DFT results

adsorbed CH3CCH on Ir(100); rev-vdW-DF2; shortest bond from adsorbate C to surface Ir 2.10 Å; C-H bond length within the adsorbate 1.10 Å; longest C-C bond length within the adsorbate 1.50 Å